Simulation summary

zinc-blende ZnSe, complex of Li at the Zn position and H in an interstitial position, charge 0, atom: Se with 1 Li at 2.39 Å and 3 Zn at 2.41 to 2.43 Å, 2.4 Å from the defect | HSE06 ΔSCF on r²SCAN geometries (remark: such values missed their lab check, which had only other elements) | change in selenium 3d binding energy from its perfect-crystal value: -0.36 eV